{"compound": "transition state of the gas-phase ligand metathesis of NbF5 with SiH2I2 yielding NbF4I and SiH2FI", "system": "reaction path with 2S+1 = 1", "method": "ωB97X-D3(BJ)", "Si-F distance (forming bond) [Å]": 1.81, "Si-F Mayer bond order (forming bond)": 0.58}
{"compound": "the transition state of the gas-phase ligand exchange SiF4 + SiH2Cl2 → SiClF3 + SiH2ClF", "system": "singlet path", "method": "ωB97X-D3(BJ)", "Si-F distance (breaking bond) [Å]": 1.90, "Si-F Mayer bond order (breaking bond)": 0.55, "Si-Cl distance (breaking bond) [Å]": 2.37, "Si-Cl Mayer bond order (breaking bond)": 0.58, "Si-Cl distance (forming bond) [Å]": 2.15, "Si-Cl Mayer bond order (forming bond)": 0.87}
{"compound": "the gas-phase reaction MoOF4 + SiH(NH2)3 → MoH(O)F3 + SiF(NH2)3", "system": "second reactant: a molecular model of a hydride on nitride; surface modeled: silicon nitride", "method": "ωB97X-D3(BJ)", "Si-F distance (new bond in the second product) [Å]": 1.61, "Si-F Mayer bond order (new bond in the second product)": 1.09, "Hirshfeld charge on the Si in the second product [e]": 0.50}
{"compound": "gaseous SiF4(py)", "system": "py: pyridine", "method": "PBE0-D3(BJ)", "Si-F distance (centre to ligand) [Å]": 1.596, "Si-N distance (centre to ligand) [Å]": 2.096, "intrinsic atomic orbital charge on the central Si [e]": 2.03, "Bader charge on the central Si [e]": 3.33}
{"compound": "pre-reactive complex in the gas-phase reaction of MoOF4 with Si(NH2)(OSiH3)3 to give MoO(NH2)F3 and SiF(OSiH3)3", "system": "singlet; second reactant: a molecular model of an amino group on oxide; surface modeled: silicon oxynitride", "method": "ωB97X-D3(BJ)", "Si-F distance (bond that the reaction forms) [Å]": 2.98, "Si-F Mayer bond order (bond that the reaction forms)": 0.03}
{"compound": "intermediate in the aqueous cleavage of the Si-F bond of SiH(SiH3)2-F (a cluster model of silicon after a halogen's etch) by acid hydrolysis with H3O⁺", "system": "3 further explicit waters, etchant at 1 mol/L, associative path; at this point: adduct", "method": "B3LYP-D4/C-PCM", "Si-F distance (bond to the leaving group) [Å]": 1.732, "Si-O distance (new bond) [Å]": 2.341, "angle between the new bond and the bond to the leaving group [degrees]": 175}
{"compound": "intermediate in the aqueous cleavage of the Si-F bond of Si(OH)3-F by water (helped by HF)", "system": "3 further explicit waters, etchant at 1 mol/L, associative path; at this point: adduct", "method": "B3LYP-D4/C-PCM", "Si-F distance (bond to the leaving group) [Å]": 1.708}
{"compound": "product-complex minimum on the gas-phase potential energy surface for MoOF4 + Si(CH3)(OSiH3)3 → MoO(CH3)F3 + SiF(OSiH3)3", "system": "singlet; second reactant: a molecular model of a methyl; surface modeled: a low-k organosilicate", "method": "ωB97X-D3(BJ)", "Si-F distance (bond that the reaction forms) [Å]": 1.62, "Si-F Mayer bond order (bond that the reaction forms)": 0.96}